Computed values

Task: estimate the MS0 result for triclinic In₂CdSeTe₃ in P1, No. 1.
Answer: energy of formation -0.43 eV/atom

Task: estimate the DFT-HSE06 result for HfNi5 in Cmmm.
Answer: energy of formation -0.19 eV/atom

Q: What does DFT (LDA) give for NbRh2Cu in P4/mmm?
A: The energy of formation is -0.39 eV/atom.

Q: What does DFT-PBEsol give for Li2SnGeSe3S in Cm?
A: The energy of formation is -0.71 eV/atom.

Task: estimate the DFT (LDA) result for tetragonal AgRuMo in I4mm, No. 107.
Answer: energy of formation 0.31 eV/atom

Q: What does DFT-PBEsol give for CaZn3S2Se2 in Amm2?
A: The energy of formation is -0.96 eV/atom.

Task: estimate the DFT-PBEsol result for Sr4RuN4 in C2/c.
Answer: energy of formation -0.53 eV/atom

Q: What does WC give for Rb6Au2IBr3 in C2 (remark: doubtful: it includes the strain energy of another functional's geometry)?
A: The energy of formation is -1.21 eV/atom.